r2SCAN+D3(BJ)-ATM gives trigonal Pt3S2Se4 (space group P-3m1) a density of states N(E) averaged over approximately EF ± 0.4 eV of 0.175 states/eV per atom.
DFT-LDA predicts that orthorhombic AuP2I (space group Pmma) has a density of states N(E) averaged over approximately EF ± 0.4 eV of 0.521 states/eV per atom.
GGA-PBE predicts that SrCu2Ge2 (space group I4/mmm) has a density of states N(E) averaged over approximately EF ± 0.4 eV of 0.333 states/eV per atom.
DFT-LDA predicts that a neutral copper-on-aluminum antisite defect (next to 9 Al and 3 Cu) in monoclinic CuAl3 (space group C2/m) (48-atom cell) has a density of states N(E) averaged over approximately EF ± 0.4 eV of 0.332 states/eV per atom.
SCAN predicts that a titanium substitutional on zirconium in hexagonal zirconium tribromide (ZrBr3) (space group P6_3/mcm) (1 in 6) (remark: doubtful: the average over energy may be far from the value at the Fermi level itself, and can even change the other way) has a density of states N(E) averaged over approximately EF ± 0.4 eV of 0.226 states/eV per atom and a spin polarization near EF of 47.48 %.
DFT-LDA gives a neutral Se-on-Mo antisite in TaMoS2Se2 (space group P3m1) (24-atom cell) a density of states N(E) averaged over approximately EF ± 0.4 eV of 0.503 states/eV per atom.
DFT-LDA predicts that trigonal Pt2STe2Se (space group P3m1) has a density of states N(E) averaged over approximately EF ± 0.4 eV of 0.304 states/eV per atom.
DFT-LDA predicts that Hf2ZrAl (space group Pmm2) has a density of states N(E) averaged over approximately EF ± 0.4 eV of 0.933 states/eV per atom.